Calculated properties

NiPd14Ag (Amm2); r²SCAN; orbital-resolved DOS at E_F for Ni 3d (eV⁻¹ per Ni atom): 1.00; orbital-resolved DOS at E_F for Pd 4d (eV⁻¹ per Pd atom): 1.00; orbital-resolved DOS at E_F for Ag 4d (eV⁻¹ per Ag atom): 0.11
Rb3Ag2MgF9 (P-3m1); r²SCAN; distance to the convex hull: 17 meV atom⁻¹; atomization energy per atom: 3.71 eV per atom; ρ: 4.80 g/cm^3